Task: estimate the r²SCAN shifted to the HSE06 gap result for B3 F1 O7 Sn3 (space group Pna21).
Answer: a-axis refractive index at 589 nm 1.86, real part of the refractive index for E ∥ b at 589 nm 1.88 and real part of the refractive index for E ∥ c at 589 nm 1.91

Q: What does r²SCAN give for B2 Ba1 O6 Zr1 (space group R-3)?
A: The calculated direct band gap is 4.88 eV.

Q: What does r²SCAN give for Ca2 In8 Pd1 (space group P4/mmm)?
A: The bulk resistivity times mean free path along the axis where the product is largest is 18.1 ×10⁻¹⁶ Ω m².

Q: What does r²SCAN+rVV10 shifted to the HSE06 gap give for Ba1 Br6 Dy1 Rb1 (space group P-31c) (remark: 4f levels left out)?
A: The direct absorption onset at α = 1 μm⁻¹ is 5.82 eV, the calculated offset of the absorption onset above the band gap is 0.10 eV, the direct absorption onset at α = 10 μm⁻¹ is 5.87 eV, the α_direct at λ = 589 nm is 0.00 per μm and the ideal solar conversion efficiency of a 0.5 micron thick PV cell without phonon-assisted absorption is 0.0 %.

Q: What does r²SCAN give for Fe1 Pd4 Ti1 (space group Cmmm)?
A: The magnetic moment per atom is 0.5 μ_B/atom.

Q: What does r²SCAN give for CaBe2Ge2 (space group P4/nmm)?
A: The Drude plasma frequency is 5.38 eV, the √⟨v_F²⟩ is 11.6 ×10⁵ m/s, the ρ_0λ product is 21.4 ×10⁻¹⁶ Ω m², the lowest plasma frequency ω_p is 1.82 eV, the largest principal value of ω_p is 6.46 eV and the product of bulk resistivity and mean free path (ρ_0λ) along the optimal axis is 15.1 ×10⁻¹⁶ Ω m².

Q: What does HSE06 give for C16H18CuO10 (space group P-1)?
A: The calculated electronic band gap is 3.9 eV.

Q: What does r²SCAN+U+rVV10 give for Cl7 Se1 Ti3 (space group P3)?
A: The depth of the opposite-spin VBM below the overall VBM is 1.24 eV and the E_CBM(opposite spin) − E_CBM is 0.36 eV.

Q: What does HSE06 give for Ag1 Br1 I2 Rb4 (space group P2/m)?
A: The calculated electronic band gap is 2.5 eV.

Q: What does r²SCAN+rVV10 give for C28H8F10S4 (space group P-1)?
A: The C45 is 3.3 GPa, the C46 is -1.3 GPa and the C56 is 2.2 GPa.

Task: estimate the r²SCAN shifted to the HSE06 gap result for Ba2 Ga1 O6 Sb1 (space group Fm-3m).
Answer: static refractive index n(0) 2.04, clamped-ion dielectric permittivity ε(∞) 4.17, index of refraction at 589 nm 2.12, direct absorption onset at α = 1 μm⁻¹ 2.55 eV, calculated offset of the absorption onset above the band gap 0.41 eV and direct absorption onset at α = 10 μm⁻¹ 5.43 eV

Task: estimate the r²SCAN result for Li1 S2 (space group P21/c).
Answer: formation enthalpy -0.7 eV atom⁻¹

Task: estimate the r²SCAN+rVV10 result for Cl6 Cs3 Sn1 (space group P21/c).
Answer: centroid of the occupied Cl 3p PDOS (E_VBM = 0) -3.20 eV

Q: What does r²SCAN give for Ba1 Ir1 Mg1 Si1 (space group P4/nmm)?
A: The formation enthalpy is -0.5 eV atom⁻¹.

Task: estimate the r²SCAN result for Mg2Co3Ge (space group R-3m).
Answer: magnetic moment per atom 0.0 μ_B/atom

Task: estimate the r²SCAN result for Al3 Hf3 N1 (space group Fd-3m).
Answer: Hf 5d PDOS at E_F (states/eV/Hf atom) 0.63, Al 3p PDOS at E_F (states/eV/Al atom) 0.19 and N 2p PDOS at E_F (states/eV/N atom) 0.12